- proton dissociation step [Co(C2H8N2)(H2O)4]^3+ <=> [Co(C2H8N2)(OH)(H2O)3]^2+ + H^+ in water, ligand, in any protonation state: ethylenediamine: r2SCAN-D4/SMD//B3LYP-D4 with no outer waters and a literature proton hydration energy (remark: the same calculation in ωB97M-V/SMD missed its lab check; the method's mean absolute error on like measurements is 4.0 log units) pKa at 25 °C -3.1
- Mo (space group Im-3m), periodically ordered alloy containing 1 As_Mo per 16 Mo lattice sites, Mo15As (Pm-3m), neutral cell, [100] uniaxial tension with lateral and shear stresses relaxed: DFT-r2SCAN strain energy (at 13.4% tensile strain) 196.2 meV/atom, strain energy (at 15% tensile strain) 231.3 meV/atom, strain energy (at 17.5% tensile strain) 281.0 meV/atom
- 4H-SiC (space group P63mc), Al on Si's site next to C on Si's site, 4H polytype, charge -1, on the Si site with 4 C at 1.88 to 1.89 Å, atom: C with 4 C at 1.63 to 1.69 Å, part of the defect: r2SCAN ΔSCF (remark: such values missed their lab check) core-level C 1s binding-energy shift (relative to the mean over C's sites in the perfect crystal) 2.94 eV, initial-state part of the C 1s shift (relative to the mean over C's sites in the perfect crystal) 3.12 eV, final-state (screening) part of the C 1s shift (relative to the mean over C's sites in the perfect crystal) -0.18 eV
- NiCp(NO) adsorbed on Si-terminated NiSi2(111) precovered with 5.2 CH3 per nm², cell cross-section 1.15 nm^2: rev-vdW-DF2 shortest bond from adsorbate Ni to surface Si 2.26 Å, shortest bond from adsorbate N to surface Si 1.85 Å, shortest bond from adsorbate N to surface Ni 1.99 Å, shortest bond from adsorbate O to surface Si 1.75 Å, longest Ni-C bond length within the adsorbate 2.19 Å, longest C-C bond length within the adsorbate 1.44 Å
- CO adsorbed on H-terminated Ge(111), with one H on each top Ge atom, molecular adsorbate, areal density 0.80 nm⁻²: r2SCAN+rVV10 deformation energy of the surface 0.00 eV, deformation energy of the adsorbate 0.00 eV, interaction energy of the deformed adsorbate and surface -0.07 eV, nonlocal dispersion term of the adsorption energy -0.06 eV, zero-point energy change on adsorption 0.01 eV, highest harmonic wavenumber of the adsorbate 2187 cm-1
- Al(CH3)3Cl* dissociating to Al(CH3)2Cl* + CH3* on Al/Cu-terminated θ-CuAl2 (101): rev-vdW-DF2 (remark: this method missed its lab check) activation barrier from the adsorbed reactant 0.18 eV
- parallel heterobilayer of CdCl2 on GaSe with AbbA BcA stacking, registry given bottom first, anions in caps, strained to a shared lattice constant a: rev-vdW-DF2 (remark: not checked against measurements) calculated band gap 1.6 eV
- HfO2 (space group Pca21), Zr on Hf's site: DFT-HSE06 (remark: a further charge may be stable) highest stable charge 0.00 e
- β-Si3N4, (P_Si + Ti_Si) complex, minimum-energy configuration at every charge state: DFT-r2SCAN (remark: not checked against measurements) relaxation volume (charge 0) 5.9 Å³
- tetragonal Ti2CN (space group I4_1/amd), B bound to the Ti vacancy, B next to 1 N and 2 C, including the vacancy's formation, B taken from α-rhombohedral B, removed Ti referred to the pure element: PBEsol on rescaled r2SCAN geometries (remark: not checked against measurements) solution energy (without zero-point energy) 5.00 eV
- hydroxyl-covered wurtzite-type ZnO(0001) bearing 5.6 bridge-bonded OH groups per square nanometer, C atom (in CHO2; bonded to H and 2 O) of the adsorbed product of the step OH* + HCOOH → O2CH* + H2O, coverage 0.92 × 10¹⁴ cm⁻²: r2SCAN ΔSCF on r2SCAN+rVV10 geometries (remark: the slab has an unscreened polarization field; the slab's own field lowers the top's lines by roughly 0.2 eV against the substrate's; the product may have lower forms; less sure, as electrons probably drifted into a level that the hole pulls down) core-level C 1s binding energy (from the vacuum level of the adsorbate-free surface, calibrated to one measured line) 291.83 eV
- gamma-InSe (space group R3m), interstitial Co: r2SCAN+rVV10 (remark: a lower state may be missing) unpaired electrons (charge +2) 3, unpaired electrons (charge +1) 2, unpaired electrons (charge 0) 1, local moment on the Co atom (charge +2, in its PAW sphere) 2.25 μB, local moment on the Co atom (charge +1, in its PAW sphere) 1.85 μB, local moment on the Co atom (charge 0, in its PAW sphere) 1.17 μB